First-principles data

r2SCAN+D3(BJ) gives ordered GaAs0.8Sb0.2 (space group Imm2, no. 44) an E_f of -0.4 eV atom⁻¹.
DFT-HSE06 gives L12 Ni3In a lowest ω_opt(Γ) (< 0 if imaginary) of 147.2 cm^-1.
MACE-MPA-0 (machine-learned potential) gives Cd2Mn3SSe4 (space group R3m, no. 160) (remark: not the ground state) a modulus of rigidity (Hill average) of 13.56 GPa, an isotropic Young's modulus in the Voigt–Reuss–Hill (VRH) scheme of 36.86 GPa, a second-order elastic constant C11 of 65.88 GPa, a second-order elastic constant C12 of 35.53 GPa, a second-order elastic constant C13 of 30.39 GPa and a second-order elastic constant C33 of 69.08 GPa.
r2SCAN+D3(BJ) gives BaZnOSe (space group P63mc, no. 186) (lattice parameters set to BaZnOS values) a static k value of 10.